{"formula": "MoF6 adsorbed on Si-terminated tetragonal MoSi2(112)", "xc": "optB88-vdW//rev-vdW-DF2", "remark": "the same calculation in rev-vdW-DF2 missed its lab check", "adsorption energy ΔE_ads (exothermic negative) [eV]": -2.69, "formation energy referenced to solid Mo and gas-phase HF and H₂ [eV]": -4.56}
{"formula": "CpH/Ru(10-15)", "xc": "rev-vdW-DF2", "remark": "this method missed its lab check", "adsorption energy ΔE_ads (exothermic negative) [eV]": -2.83, "formation energy referenced to gas-phase CH₄ and H₂ [eV]": 3.17}
{"formula": "Al(N(CH3)2)2(acac) adsorbed on Al-terminated θ-CuAl2(001)", "case": "acac: acetylacetonate", "xc": "rev-vdW-DF2", "remark": "this method missed its lab check", "adsorption energy ΔE_ads (exothermic negative) [eV]": -2.72, "reaction energy of formation from solid aluminum and the gases CH₄, H₂O, NH₃ and H₂ [eV]": 4.08}
{"formula": "H2 adsorbed on Si(111), with one H on each top Si atom", "case": "coverage 0.87 per nm², intact", "xc": "RPBE-D3//r2SCAN+rVV10", "remark": "not checked against measurements", "adsorbate binding energy Eb (more negative = stronger binding) [eV]": -0.05}
{"formula": "NH3 adsorbed on chlorinated α-Al2O3(0001), with 5.1 terminal Cl and 5.1 bridging OH per nm²", "case": "intact molecule, surface coverage 0.73 nm^-2", "xc": "HSE06-D3//r2SCAN+rVV10", "remark": "not checked against measurements; at best metastable, as a reacted form is lower in r2SCAN+rVV10", "adsorbate binding energy Eb (more negative = stronger binding) [eV]": -0.99}
{"formula": "WF₆ adsorbed at aminated monoclinic HfO₂(001) (bridging NH₂: 3.8 nm⁻², bridging OH: 3.8 nm⁻²)", "case": "intact molecule, surface coverage 0.95 nm^-2", "xc": "r2SCAN+rVV10", "remark": "not checked against measurements; the surface is metastable, as it has a lower form; at best metastable, as a reacted form is lower in r2SCAN+rVV10", "adsorbate binding energy Eb (more negative = stronger binding) [eV]": -1.41}
{"formula": "CH₃NCCH₂/IrSi(011), Si-terminated, axes b < a < c", "xc": "RPBE//rev-vdW-DF2", "remark": "the same calculation in rev-vdW-DF2 missed its lab check", "adsorption energy ΔE_ads (exothermic negative) [eV]": -1.62, "formation energy E_f with respect to gaseous CH₄, NH₃ and H₂ [eV]": 3.75}
{"formula": "CH₂CH₂CH₂CH₂CH₂CH₂ ring adsorbed on Mo(110)", "xc": "r2SCAN+rVV10//rev-vdW-DF2", "remark": "the same calculation in rev-vdW-DF2 missed its lab check", "adsorption energy ΔE_ads (exothermic negative) [eV]": -0.74, "formation energy referenced to gas-phase CH₄ and H₂ [eV]": 3.60}
{"formula": "BCl₃ adsorbed on the clean α-MoO₃(010) surface", "case": "intact molecule, surface coverage 0.77 nm^-2", "xc": "rev-vdW-DF2//r2SCAN+rVV10", "remark": "not checked against measurements", "adsorbate binding energy Eb (more negative = stronger binding) [eV]": -0.24}
{"formula": "HfCp(NMe2)3 adsorbed on dried amorphous SiO2, with strained, exposed Si and 1.4 free OH per nm²", "case": "intact molecule, surface coverage 0.69 nm^-2", "xc": "rev-vdW-DF2//r2SCAN+rVV10", "remark": "the same calculation in r2SCAN+rVV10 missed its lab check; partly dissociated, with a bond stretched by over 18%; one small patch, and a learned potential made the glass; the surface is metastable, as it has a lower form", "adsorbate binding energy Eb (more negative = stronger binding) [eV]": -3.19}
{"formula": "OH adsorbed on fluorinated bixbyite In₂O₃(111) with 3.4 bridging F per nm²", "case": "intact molecule, surface coverage 0.56 nm^-2", "xc": "r2SCAN+rVV10", "remark": "not checked against measurements", "adsorbate binding energy Eb (more negative = stronger binding) [eV]": -1.30}
{"formula": "WOF₃ on tetragonal WSi₂(112) with Si termination", "xc": "optB88-vdW//rev-vdW-DF2", "remark": "the same calculation in rev-vdW-DF2 missed its lab check; some starts fell apart, so it may be short-lived", "adsorption energy ΔE_ads (exothermic negative) [eV]": -3.38, "energy of formation from W(s), HF(g), H₂O(g) and H₂(g) [eV]": -3.69}
{"formula": "HMe-amd adsorbed on Al/Rh-terminated RhAl(110)", "case": "HMe-amd: N,N'-dimethylacetamidine", "xc": "r2SCAN+rVV10//rev-vdW-DF2", "remark": "the same calculation in rev-vdW-DF2 missed its lab check", "adsorption energy ΔE_ads (exothermic negative) [eV]": -1.56, "formation energy E_f with respect to gaseous CH₄, NH₃ and H₂ [eV]": 3.59}
{"formula": "thiophene adsorbed on bare β-Mo2N(001)", "case": "intact molecule, surface coverage 0.69 nm^-2", "xc": "vdW-DF2", "remark": "the same calculation in r2SCAN+rVV10 missed its lab check; the surface is metastable, as it has a lower form", "adsorbate binding energy Eb (more negative = stronger binding) [eV]": -1.61}
{"formula": "O2 adsorbed on bare β-Si3N4(0001)", "case": "coverage 0.67 per nm², intact", "xc": "ωB97M-V//r2SCAN+rVV10", "remark": "not checked against measurements; the surface is metastable, as it has a lower form; at best metastable, as a reacted form is lower in r2SCAN+rVV10", "adsorbate binding energy Eb (more negative = stronger binding) [eV]": -1.24}
{"formula": "acetylacetone (enol) adsorbed on hydroxylated β-Ga2O3(010), with 5.8 terminal OH and 5.8 bridging OH per nm²", "case": "intact molecule, surface coverage 0.73 nm^-2", "xc": "HSE06-D3//r2SCAN+rVV10", "remark": "not checked against measurements; at best metastable, as a reacted form is lower in r2SCAN+rVV10", "adsorbate binding energy Eb (more negative = stronger binding) [eV]": -1.02}
{"formula": "SiHF₃* on Si-terminated TiSi₂(021) (C49 phase, cell with a < c < b)", "xc": "optB88-vdW//rev-vdW-DF2", "remark": "the same calculation in rev-vdW-DF2 missed its lab check", "adsorption energy ΔE_ads (exothermic negative) [eV]": -0.27, "formation energy E_f with respect to gaseous HF, SiH₄ and H₂ [eV]": -4.34}
{"formula": "adsorbed Al(CH₃)₃ on Al-terminated Al₃Ti(110)", "xc": "optB88-vdW//rev-vdW-DF2", "remark": "the same calculation in rev-vdW-DF2 missed its lab check; some starts fell apart, so it may be short-lived", "adsorption energy ΔE_ads (exothermic negative) [eV]": -0.89, "formation energy referenced to solid Al and gas-phase CH₄ and H₂ [eV]": 0.93}
{"formula": "CH₃Br on the N/Ti-terminated (100) surface of TiN", "xc": "rev-vdW-DF2", "remark": "this method missed its lab check", "adsorption energy ΔE_ads (exothermic negative) [eV]": -0.49, "formation energy E_f with respect to gaseous CH₄, HBr and H₂ [eV]": 0.27}
{"formula": "SiCl4 adsorbed on Si-terminated NiSi2(111)", "xc": "rev-vdW-DF2", "remark": "this method missed its lab check", "adsorption energy ΔE_ads (exothermic negative) [eV]": -0.40, "formation energy E_f with respect to gaseous HCl, SiH₄ and H₂ [eV]": -3.56}
{"formula": "Hf(NEtMe)4 adsorbed on bare monoclinic ZrO2(-111)", "case": "intact molecule, surface coverage 0.75 nm^-2", "xc": "HSE06-D3//r2SCAN+rVV10", "remark": "not checked against measurements", "adsorbate binding energy Eb (more negative = stronger binding) [eV]": -3.95}
{"formula": "TiBr₄ adsorbed on the clean NiSi(010) surface, indexed in the Pnma setting with b shortest", "case": "intact molecule, surface coverage 0.89 nm^-2", "xc": "rev-vdW-DF2", "remark": "not checked against measurements; may include a relaxation of the slab itself; the thin slab distorts; the surface is metastable, as it has a lower form; at best metastable, as a reacted form is lower in r2SCAN+rVV10", "adsorbate binding energy Eb (more negative = stronger binding) [eV]": -1.97}
{"formula": "Hf(OMe)4 adsorbed on bare RuO2(110)", "case": "coverage 0.85 per nm², intact", "xc": "vdW-DF2", "remark": "the same calculation in r2SCAN+rVV10 missed its lab check; counts from the monomer, though the vapour can be largely dimers", "adsorbate binding energy Eb (more negative = stronger binding) [eV]": -2.91}
{"formula": "H2O adsorbed on hydroxylated MgO(111), with 13.1 bridging OH per nm²", "case": "intact molecule, surface coverage 1.09 nm^-2", "xc": "ωB97M-V//r2SCAN+rVV10", "remark": "not checked against measurements", "adsorbate binding energy Eb (more negative = stronger binding) [eV]": -0.45}